According to r²SCAN, an O atom (bonded to 1 Ga and 3 Zn; 2.93 Å from the defect) at an O vacancy (charge 0; the missing O was bonded to 2 Ga and 1 Zn; nearest metals Zn at 1.6 Å, Ga at 1.8 Å, Ga at 1.8 Å, Zn at 3.2 Å and In at 3.4 Å) in amorphous InGaZnO4 (cooled at 270 K/ps) (remark: not checked against measurements; a learned potential made the glass; with the core hole its sign may differ) has an initial-state oxygen 1s core-electron binding energy minus its mean value in the film without defects of -0.14 eV and an initial-state O 1s core-level binding energy shift relative to the same atom in the defect-free structure of 0.15 eV.